First-principles data

tetragonal Rh3MgY2Ge4 (space group No. 115) | r²SCAN | n(Ge 4p) per atom summed over filled states 3.0 | centre of gravity of the occupied Ge 4p states with respect to the Fermi energy -3.29 eV
rhombohedral Pt8Ca3Ge (space group No. 160) | r²SCAN | n(Pt 5d) per atom summed over filled states 9.1 | centre of gravity of the occupied Pt 5d states with respect to the Fermi energy -3.32 eV | n(Ge 4s) per atom summed over filled states 1.8 | centre of gravity of the occupied Ge 4s states with respect to the Fermi energy -8.21 eV | n(Ge 4p) per atom summed over filled states 2.7 | centre of gravity of the occupied Ge 4p states with respect to the Fermi energy -3.85 eV
tetragonal Zr4SiTe2 (space group No. 140) | r²SCAN | bulk modulus B 86 GPa
orthorhombic Fe6Hf5Sc (space group No. 71) | r²SCAN | resistivity–mean free path product along the worst axis 24.6 ×10⁻¹⁶ Ω m²